DFT results

gaseous GeH(PH3), name: hydrido(phosphine)germanium / ωB97M-V//ωB97X-D3(BJ) (remark: not checked against measurements) / adiabatic ionization energy: 6.68 eV
hydrogenated amorphous silicon carbonitride (SiCN:H) with 39% H (modelled as Si36N22C28H54), reaction Si-N + H2O → Si-OH + H-N of one molecule with one Si-N bond, at one 1.77 Å bond picked for a low transition state, with the attacked Si bonded to 2 N and 2 C, and the leaving N to 1 H and 2 Si at angles of 116° and 118° to the bond / r2SCAN on r2SCAN+rVV10 geometries (remark: barely checked against measurements; the glass is a bond-switching model; probably about 0.2 eV too low, to judge by coupled cluster on molecules; leaves out any barrier to the bond's final parting) / transition-state energy (relative to the free gas and the empty glass): 0.53 eV / activation barrier (from the molecule's lowest state beside the bond): 0.82 eV
gas-phase reaction Al(EtCp)(CH3)2 → Al(cyclo[C(CH2CH2)CHCHCHCH])(CH3) + CH4 / transition-state theory on ωB97M-V//PBE0-D3(BJ) with Lindemann falloff (remark: this method missed its lab check on main-group rates) / log10 of the rate constant in s⁻¹ (300 °C, in 100 Pa of N2): -7.4
reaction SiFClBrI(g) + e⁻ → SiClBrI⁺(g) + F⁻(g) + e⁻ / CCSD(T)//ωB97X-D3(BJ) (remark: not checked against measurements) / thermochemical threshold energy at 0 K: 10.58 eV
In-Ga-Zn oxide (amorphous, 3:1:2 metal atomic ratio), O atom (bonded to 4 In; 2.55 Å from the defect) at an O vacancy (charge +2; the missing O was bonded to 2 In and 1 Ga; nearest metals In at 2.2 Å, In at 2.5 Å, Ga at 3.0 Å, Ga at 3.1 Å and In at 3.3 Å) / HSE06 on r2SCAN geometries (remark: such values missed their lab check; a learned potential made the glass; includes a lasting rearrangement of the glass) / quadrupole coupling C_Q of ¹⁷O: -3.53 MHz
w-aluminum nitride, C atom occupying an Al lattice site, charge state +1, free-carrier scattering neglected, defect concentration 1 × 10²⁰ cm⁻³ / PBEsol (partly with r2SCAN force constants) + T-matrix and Boltzmann transport (remark: the same calculation in r2SCAN missed its lab check on dopants that give free carriers; the defect's scattering is probably a little low) / mean phonon-defect scattering rate from the force-constant change alone (2 THz): 0.069 ns⁻¹ / mean phonon-defect scattering rate from the force-constant change alone (3 THz): 0.53 ns⁻¹ / mean phonon-defect scattering rate from the force-constant change alone (4 THz): 2.4 ns⁻¹ / mean phonon-defect scattering rate from the force-constant change alone (6 THz): 20 ns⁻¹ / mean phonon-defect scattering rate from the force-constant change alone (8 THz): 73 ns⁻¹ / mean phonon-defect scattering rate from the force-constant change alone (12 THz): 73 ns⁻¹
an isolated pair of neutral Lu and Hf atoms, lowest electronic state found, relative to the separate atoms / scalar-relativistic ωB97M-V (remark: not checked against measurements) / interaction energy (0.4 Å apart): 9729.4 eV / interaction energy (0.45 Å apart): 6737.2 eV / interaction energy (0.5 Å apart): 4776.0 eV / interaction energy (0.6 Å apart): 2448.1 eV / interaction energy (0.7 Å apart): 1310.2 eV / interaction energy (0.8 Å apart): 738.8 eV
CClI2 + Cl channel of gas-phase CCl2I2 dissociation / r2SCAN-D4//ωB97X-D3(BJ) (remark: not checked against measurements) / bond dissociation energy at 0 K: 2.64 eV
ReCl + O channel of gas-phase ReOCl dissociation / PBE0-D3(BJ)//ωB97X-D3(BJ) (remark: not checked against measurements; a ground state's spin is unsure) / bond dissociation energy at 0 K: 6.57 eV
the aqueous cleavage of the Si-Si bond of SiH2(OH)-SiH2SiH3 (a cluster model of silicon) by water, 3 further explicit waters, in pure water, direct path with no adduct / ωB97M-V/SMD//B3LYP-D4 (remark: this method missed its lab check) / gas-phase electronic part of the Gibbs energy barrier at 25 °C: 96.0 kJ/mol / continuum solvation part of the Gibbs energy barrier at 25 °C: -52.4 kJ/mol / zero-point part of the Gibbs energy barrier at 25 °C: 5.0 kJ/mol / thermal enthalpy part of the Gibbs energy barrier at 25 °C: -1.9 kJ/mol / entropic (-TΔS) part of the Gibbs energy barrier at 25 °C: 44.3 kJ/mol
atomic C adsorbed on Mo/Si-terminated tetragonal MoSi2(110) / rev-vdW-DF2 / net Bader charge on the adsorbate: -2.11 e / work function change on adsorption (one adsorbate per 1.25 nm²): 0.20 eV / highest harmonic wavenumber of the adsorbate: 877 cm-1
polar orthorhombic (Pca21) HfO2 with In on 6.25% of the cation sites and compensating vacancies on 1.56% of the O sites, (001) film at 0% biaxial strain, one quasi-random Hf30In2O63 cell, single domain, axis 1 the long one and 3 along the polarization as counted from fluorite / PBEsol (remark: not checked against measurements) / piezoelectric constant e33: -1.14 C/m² / piezoelectric constant e31: -1.37 C/m² / piezoelectric constant e32: -1.20 C/m² / piezoelectric constant e15: -0.14 C/m² / piezoelectric constant e24: 0.64 C/m²
Sn-substituted Pca2₁ Hf0.5Zr0.5O2, 6.25% of cation sites, (001) film, biaxial strain ε = -2%, one quasi-random cation arrangement in a Hf15Zr15Sn2O64 cell / r2SCAN (remark: not checked against measurements) / lattice constant a: 5.170 Å / lattice constant b: 4.946 Å / lattice constant c: 5.142 Å
gaseous LaCl2(NHtBu) / PBE0-D3(BJ) / dipole moment: 4.22 D / HOMO energy: -7.02 eV / calculated HOMO-LUMO gap: 5.09 eV / zero-point energy: 363.3 kJ/mol / standard entropy at 298 K: 478 J/(mol K) / harmonic wavenumber of the strongest infrared band: 1248 cm-1
InGaZnO4 (amorphous), O atom (bonded to 1 In, 1 Ga and 1 Zn; 2.79 Å from the defect) at interstitial H (charge -1; as a hydroxyl; nearest metals Ga at 2.5 Å, Ga at 2.5 Å, Zn at 2.6 Å, Zn at 3.0 Å and In at 3.3 Å) / LAK on r2SCAN geometries (remark: such values missed their lab check; a learned potential made the glass; it may ionize in a larger cell; metals trap two of the electrons, and in HSE06 such forms are almost never as stable as charge +1; includes a lasting rearrangement of the glass) / quadrupole coupling C_Q of ¹⁷O: 4.28 MHz
Si-doped InP (F-43m, 6.1×10²⁰ cm⁻³, 3.12% of In sites substituted), periodic impurity array (q = 0), undoped r2SCAN+rVV10 latt. params., w/o SOC / HSE06 on r2SCAN geometries (remark: this method missed its lab check; the sampled k-points may miss some valleys) / rise of the absorption edge (undoped host with as many electrons in jellium): 1.061 eV / optical effective mass (undoped host with as many electrons in jellium): 0.266 m_e / unscreened plasma energy (undoped host with as many electrons in jellium): 1.78 eV